DFT results

Cs4AuHCl2 (P2/m) (+1.5% uniaxial strain along [010]) was studied in DFT (PBEsol), where its calculated band gap equals 2.26 eV.

Within r2SCAN meta-GGA, Mg3ZnO4 (C2/m) (+1.5% biaxial strain in the (100) plane, other dimensions held) is found to have a mean distance to the nearest neighbour of 2.121 Å, a shortest distance from O to its first shell of neighbours of 2.113 Å and a longest distance from O to its first shell of neighbours of 2.157 Å.